Calculated properties

Cs3BSe3 (R-3c, no. 167)
functional: r²SCAN
total magnetic moment per atom: 0.00 μB/atom